With DFT (r2SCAN), we obtain for Ca2CoIr3 (No. 166) a mean Ca Bader volume of 12.1 Å³, a mean Co Bader volume of 13.6 Å³ and a mean Ir Bader volume of 21.8 Å³. Calculations on MnRh2Zn (No. 123) with DFT (r2SCAN) yield a mean Mn Bader volume of 10.1 Å³, a mean Rh Bader volume of 16.7 Å³ and a mean Zn Bader volume of 10.6 Å³. Calculations on Sr3S2I2 (No. 12) with r2SCAN+rVV10 yield a mean Sr Bader volume of 19.8 Å³, a mean S Bader volume of 39.3 Å³ and a mean I Bader volume of 53.6 Å³. With DFT (r2SCAN), we obtain for YZr2Zn2 (No. 63) a mean Y Bader volume of 16.9 Å³, a mean Zr Bader volume of 21.3 Å³ and a mean Zn Bader volume of 22.4 Å³.